Crystal	Case	Theory	Remark	Lowest principal value of the migration dipole tensor, P_saddle − ⟨P_ground⟩ with the ground state averaged over its orientations (positive when it dilates the lattice) [eV]	Middle eigenvalue of ΔP = P_saddle − ⟨P_ground state⟩, with ⟨ ⟩ the average over orientations (positive for lattice expansion) [eV]	Largest principal value of the saddle-point elastic dipole tensor relative to the orientationally averaged ground-state dipole tensor (positive for lattice expansion) [eV]
cubic boron arsenide	Ru_i migration, path: the lowest for long-range travel, charge 0	hybrid DFT (HSE06)	not checked against measurements	-2.7	4.9	12.4
rhombohedral perovskite lanthanum aluminum oxide	S_i migration, path: the lowest for long-range travel along one line, charge +2	DFT (PBEsol)	rough, as the host's stress is far from linear; a rival form or path lies close; an unconfirmed saddle; not checked against measurements	-1.7	6.2	11.0
rutile germanium oxide	Hf–vacancy pair moving on the Ge sublattice, path: the lowest for long-range travel along one line, charge -4	hybrid DFT (HSE06)	a rival form or path lies close; not checked against measurements	-8.9	-1.3	25.4